Simulation summary

the reaction SiHCl3* → SiCl3* + H* on Si-terminated PtSi(011) (axes b < a < c) precovered with 17.7 Pt per nm², 1.58 nm² cell; optB88-vdW//rev-vdW-DF2 (remark: the same calculation in rev-vdW-DF2 missed its lab check on clean surfaces' barriers; an adsorbed state may be short-lived; it may split as it lands; the saddle is mainly another motion than the bond's breaking); activation barrier from the adsorbed reactant 0.04 eV
C2H5* dissociation into CH3* + CH2* on the silicon-terminated (210) surface of HfSi (b < c < a setting); rev-vdW-DF2 (remark: this method missed its lab check); activation barrier from the adsorbed reactant 1.31 eV
decomposition of surface-bound RhCl(CO)2 to surface-bound Rh(CO)2 and Cl on Rh(211) with 7.5 coadsorbed O atoms per nm², supercell area of 1.07 nm²; r2SCAN+rVV10//rev-vdW-DF2 (remark: the same calculation in rev-vdW-DF2 missed its lab check on clean surfaces' barriers; the layer rearranges into a higher form than its reference, and a lower one may exist; the barrier may be too high, as the path starts above the reactants' lowest state; the slab's lower magnetic state isn't used); activation barrier from the adsorbed reactant 0.27 eV
the reaction Co(CH2CHCH2)(CO)3* → Co(CH2CHCH)(CO)3* + H* on Co/Si-terminated CoSi(100) precovered with 5.1 CH3 per nm², 1.56 nm² cell; RPBE//rev-vdW-DF2 (remark: the reactant is unbound in this method, so this means little); activation barrier from the adsorbed reactant 0.66 eV
the reaction Ru(acac)3* → Ru(CH3C(O)CHC(CH2)O)(acac)2* + H* on Ru(0001) precovered with 15.7 Zn per nm², 1.59 nm² cell, acac: acetylacetonate; rev-vdW-DF2 (remark: this method missed its lab check on clean surfaces' barriers); activation barrier from the adsorbed reactant 1.46 eV; energy of the transition state relative to the gas-phase reactant 0.90 eV
surface reaction HCOOH_ads → COOH_ads + H_ads on Mo(110) with 1.7 × 10¹⁴ cm⁻² of preadsorbed C6H6, supercell area of 1.75 nm²; optB88-vdW//rev-vdW-DF2 (remark: the same calculation in rev-vdW-DF2 missed its lab check on clean surfaces' barriers; the barrier may be too high, as the path starts above the reactants' lowest state); activation barrier from the adsorbed reactant 0.41 eV; reverse activation barrier from the separately adsorbed products 0.85 eV
reaction SiH3CH3* → CH3* + SiH3* on Si-terminated TaSi2(10-12) precovered with 7.9 CH3 per nm², supercell area of 1.53 nm²; RPBE//rev-vdW-DF2 (remark: the surface itself rearranges; the layer rearranges into a lower form than its reference; an adsorbed state may be short-lived; the layer has a lower arrangement that the search missed; the barrier may be too high, as the path starts above the reactants' lowest state; counts from the reactant's rearranged layer; the top may be too high, as its layer is in a higher form than the reactant's; further bonds break past the saddle; the reactant is unbound in this method, so this means little); activation barrier from the adsorbed reactant 2.35 eV
SiF3N(CH3)2* → N(CH3)2* + SiF3* on Si/Ti-terminated Ti5Si3(0001); RPBE//rev-vdW-DF2 (remark: the program warned about an electronic state); activation barrier from the adsorbed reactant 0.52 eV; energy of the transition state relative to the gas-phase reactant -0.16 eV
bond-breaking step that turns adsorbed HfH(NH2)Cl into adsorbed Hf(NH2)Cl plus hydrogen adatom on Hf/N-terminated HfN(100); rev-vdW-DF2 (remark: this method missed its lab check); activation barrier from the adsorbed reactant 0.72 eV
decomposition of CH3CH* into CH3C* and H* over Ni/Si-terminated NiSi(010) (lattice constants ordered b < a < c); optB88-vdW//rev-vdW-DF2 (remark: the same calculation in rev-vdW-DF2 missed its lab check); activation barrier from the adsorbed reactant 0.90 eV
reaction Si2H6* → 2 SiH3* on Si-terminated IrSi(011) (axes b < a < c) precovered with 4.4 PF3 per nm², supercell area of 1.57 nm²; rev-vdW-DF2 (remark: this method missed its lab check on clean surfaces' barriers; only an estimate, as no saddle converged; further bonds break past the saddle); activation barrier from the adsorbed reactant 1.35 eV; energy of the transition state relative to the gas-phase reactant 1.02 eV
splitting of AlH(CH3)2* into AlH(CH3)* and CH3* on the aluminum-terminated (110) face of Al3Ti already carrying 10.0 adsorbed chlorine atoms per square nanometer, supercell area of 1.4 nm²; r2SCAN+rVV10//rev-vdW-DF2 (remark: the same calculation in rev-vdW-DF2 missed its lab check on clean surfaces' barriers; the surface itself rearranges; an adsorbed state may be short-lived; the layer has a lower arrangement that the search missed; may include a further rebuilding of the surface; only an estimate, as no saddle converged; the top lies below the separated reactants or products); activation barrier from the adsorbed reactant 1.07 eV
reaction Al(C2H5)2(EtCp)* → Al(C2H5)(EtCp)* + C2H5* on Al-terminated RuAl(100); RPBE//rev-vdW-DF2 (remark: an adsorbate's ring lies on the surface, and has nearly left its metal); activation barrier from the adsorbed reactant 0.44 eV
H abstraction from the hfac ligand, Ir(hfac)(CO)2* → Ir(CF3C(O)CC(CF3)O)(CO)2* + H*, on NH-covered Ir(211) (7.7 nm⁻²), 1.82 nm² cell, hfac: hexafluoroacetylacetonate; r2SCAN+rVV10//rev-vdW-DF2 (remark: the same calculation in rev-vdW-DF2 missed its lab check on clean surfaces' barriers; an adsorbed state may be short-lived; it may split as it lands; the barrier may be far too high, as the path may not begin at the reactant's lowest pose); activation barrier from the adsorbed reactant 1.33 eV
cyclo[CH2CH2CH2CH2CH]* → cyclo[CH2CH2CH2CHCH]* + H* on Pt(111); RPBE//rev-vdW-DF2; activation barrier from the adsorbed reactant 0.62 eV
surface reaction SiH3N(CH3)2_ad → SiH2N(CH3)2_ad + H_ad on Si-terminated NbSi2(10-12) in the presence of 16.3 coadsorbed F per nm², supercell area of 1.53 nm²; optB88-vdW//rev-vdW-DF2 (remark: the same calculation in rev-vdW-DF2 missed its lab check on clean surfaces' barriers; the surface itself rearranges; it may split as it lands; the layer has a lower arrangement that the search missed; the layer rearranges into a higher form than its reference, and a lower one may exist; may include a further rebuilding of the surface); activation barrier from the adsorbed reactant 1.06 eV
reaction AlH3(N(CH3)3)* → AlH2(N(CH3)3)* + H* on Al-terminated θ-CuAl2(001) precovered with 1.1 hfac per nm², 1.83 nm² cell, hfac: hexafluoroacetylacetonate; RPBE//rev-vdW-DF2; activation barrier from the adsorbed reactant 0.40 eV; energy of the transition state relative to the gas-phase reactant -0.61 eV
surface reaction Al(CH3)3I_ad → Al(CH3)3_ad + I_ad on Al-terminated Al3Ta(110) in the presence of 8.6 coadsorbed C per nm², supercell area of 1.4 nm²; r2SCAN+rVV10//rev-vdW-DF2 (remark: the same calculation in rev-vdW-DF2 missed its lab check on clean surfaces' barriers; the surface itself rearranges; the layer rearranges into a lower form than its reference; an adsorbate has partly split; the layer has a lower arrangement that the search missed; counts from the reactant's rearranged layer; may include a further rebuilding of the surface; the saddle is mainly another motion than the bond's breaking); activation barrier from the adsorbed reactant 0.13 eV
*Mo(NH)I3 → *Mo(HI)NI2 on β-Mo2N(001) (Mo/N termination); RPBE//rev-vdW-DF2 (remark: the program warned about an electronic state; only an estimate, as no saddle converged); activation barrier from the adsorbed reactant 2.29 eV
the reaction Al(N(CH3)2)* → Al* + N(CH3)2* on Al/Rh-terminated RhAl(110) precovered with 15.8 Al per nm², 1.01 nm² cell; RPBE//rev-vdW-DF2 (remark: the surface itself rearranges); activation barrier from the adsorbed reactant 0.40 eV; reverse activation barrier from the separately adsorbed products 0.04 eV; energy of the transition state less that on the clean surface, both relative to the gas -0.12 eV
reaction Al(C2H5)2(Cp)* → Al(C2H5)2* + (Cp)* on Al-terminated D023-ZrAl3(110); rev-vdW-DF2 (remark: this method missed its lab check; a reactant or product has no intact minimum); activation barrier from the adsorbed reactant 0.51 eV; energy of the transition state relative to the gas-phase reactant -0.94 eV
reaction Ni(CH2CHCH2)(Cp)* → Ni(cyclo[CCHCHCHCH])(CH2CHCH2)* + H* on Al/Ni-terminated NiAl(110) precovered with 10.7 H per nm², supercell area of 0.94 nm²; r2SCAN+rVV10//rev-vdW-DF2 (remark: the same calculation in rev-vdW-DF2 missed its lab check on clean surfaces' barriers); activation barrier from the adsorbed reactant 1.14 eV; energy of the transition state relative to the gas-phase reactant 0.53 eV; energy of the transition state less that on the clean surface, both relative to the gas 0.51 eV
the reaction Co(EtCp)2* → Co(cyclo[C(CHCH3)CHCHCHCH])(EtCp)* + H* on Si-terminated CoSi2(111) precovered with 2.7 N(CH3)2 per nm², 1.49 nm² cell; rev-vdW-DF2 (remark: this method missed its lab check on clean surfaces' barriers); activation barrier from the adsorbed reactant 1.18 eV; energy of the transition state relative to the gas-phase reactant -0.21 eV; energy of the transition state less that on the clean surface, both relative to the gas 0.34 eV
CH3C(CH2)OH* → CH3C(CH)OH* + H* step on the (001) face of Al/Cu-terminated η2-CuAl, indexed with b < c < a; rev-vdW-DF2 (remark: this method missed its lab check); activation barrier from the adsorbed reactant 1.54 eV; energy of the transition state relative to the gas-phase reactant -0.17 eV